DFT results

## gas-phase reaction Nb(NMe2)5 + H2 → NbH(NMe2)4 + HNMe2
PBE0-D3(BJ) results
absolute value of the TS imaginary frequency: 1090 cm-1
d(H-H) of the breaking bond in the transition state: 0.958 angstrom
dTS(Nb-N), breaking bond: 2.237 angstrom
d(N-H) of the forming bond in the transition state: 1.438 angstrom
d(Nb-H) of the forming bond in the transition state: 2.068 angstrom

## otherwise H-covered 4H-SiC(11-20), reaction H2O(g) → OH* + H* (dissociative adsorption; OH goes to the Si atom and H to the C atom) at two bonded surface atoms (bare Si and bare C), 1.07 nm² cell
r²SCAN+rVV10 results
Bader charge on the reacting C atom in the transition state: -2.76 e
Bader charge on the reacting Si atom in the transition state: 2.96 e
Bader charge on the reacting O atom in the transition state: -1.31 e
Bader charge on the reacting H atom in the transition state: 0.57 e

## freestanding (011)-oriented ZrO₂ thin film 8 cation layers thick, cut from the ferroelectric orthorhombic Pca2_1 phase, polar axis [001], H₂O-covered surfaces (2 H₂O/38 Å² each)
r²SCAN+rVV10 results
remark: not checked against measurements; it may have no barrier to the lower form; sensitive to the arrangement of H; only metastable; the k-mesh can miss a band edge
ionization energy at the positive polar face: 4.34 eV
IP on the negative side of the polarization: 6.39 eV
EA (positive polar face): 1.05 eV
electron affinity χ of the negatively poled surface: 3.11 eV
calculated energy band gap (counting any surface states): 3.28 eV

## reaction IrCp(CO)2* → Ir(CO)2* + (Cp)* on Ir(111)
optB88-vdW//rev-vdW-DF2 results
remark: the same calculation in rev-vdW-DF2 missed its lab check
intrinsic activation energy of the surface step, from the adsorbed reactant: 0.43 eV
transition-state energy relative to the gas-phase reactant: -3.02 eV

## pristine Ru(0001), reaction aniline → NHPh* + H* (by N-H scission), cell footprint 1.01 nm², gas pressure set to 10 Pa
transition-state theory on optB88-vdW//r²SCAN+rVV10 results
remark: r2SCAN+rVV10 missed its lab check on sticking probabilities; assumes that the H is carried off; with estimated vibrations
log10 of the net turnover frequency in s⁻¹ at 150 °C, neglecting competing reactions: 4.0
log10 of the net turnover frequency in s⁻¹ at 250 °C, neglecting competing reactions: 4.4
log10 of the net turnover frequency in s⁻¹ at 350 °C, neglecting competing reactions: 4.3
log10 of the net turnover frequency in s⁻¹ at 450 °C, neglecting competing reactions: 4.3

## surface reaction HCl* + O* → OH* + Cl* on the Si-terminated CoSi₂(111) surface
optB88-vdW//rev-vdW-DF2 results
remark: not checked against measurements
ΔE of reaction with adsorbates at infinite separation: -1.23 eV

## Ar + In system (two neutral atoms in free space), lowest-energy electronic state found
scalar-relativistic r²SCAN results
E_HOMO at R = 0.6 Å: -3.18 eV
E_HOMO at R = 0.7 Å: -2.70 eV
E_HOMO at R = 0.8 Å: -2.70 eV
E_HOMO at R = 0.9 Å: -2.76 eV
E_HOMO at R = 1 Å: -2.82 eV
E_HOMO at R = 1.1 Å: -2.84 eV

## isolated slab with 5 metal-atom layers built from bulk P21/c Hf₀.₅Zr₀.₅O₂ in the (111) orientation, Hf/Zr alternating plane by plane, after adsorption of 3 HCl per side per 49 Å² cell
one-shot HSE06 on r²SCAN+rVV10 orbitals and geometries results
remark: not checked against measurements; sensitive to the arrangement of H
ionisation potential shift relative to the clean slab (measured from the bulk valence band maximum, averaged over the two faces): 1.39 eV